Simulation summary

Ti(NMe2)4 adsorbed on Si(100)-(2×1), with one F on each dimer atom (molecular adsorption, coverage 0.85 nm⁻²) was studied in r2SCAN+rVV10 (remark: partly dissociated, with a bond stretched by over 18%; at best metastable, as a reacted form is lower in r2SCAN+rVV10), where its shortest Ti-F bond length between adsorbate and surface equals 2.18 Å, its shortest N-Si bond length between adsorbate and surface equals 1.86 Å, its largest change in Ti-N bond length on adsorption equals 0.374 Å, its largest change in C-N bond length on adsorption equals 0.045 Å and its largest change in C-H bond length on adsorption equals -0.015 Å.